[DFT (LDA)] trigonal GaBAl2N4 (P3m1): electron effective mass m* = 0.42 m_0
[DFT (LDA)] tetragonal Ca4ZnO5 (I4/mmm): V/N = 12.5 Å^3/atom
[RPBE] hexagonal Hf3Co3Ge2Si (P-6) (remark: doubtful): magnetization M = 0.07 Bohr magnetons per atom
[DFT-PBE] trigonal HfSi7C8 (P3m1): calculated min. direct gap = 1.418 eV
[DFT-PBEsol] Zn2SSe (Cm): formation energy from the elements = -0.74 eV per atom
[DFT-PBE] orthorhombic TiSn3O8 (Immm) (remark: without LO-TO splitting): highest-frequency Γ mode without LO–TO splitting = 718 cm^-1
[DFT-PBE] cubic SrSnTi2O6 (Fm-3m): Hill-averaged shear modulus GH = 96.63 GPa, polycrystalline Young's modulus (Hill) = 244.4 GPa, c11 = 299.7 GPa, c12 = 109.9 GPa, c44 = 97.78 GPa
[HSE06@PBE] monoclinic Ga7BN8 (Pm): calculated bandgap energy = 3.56 eV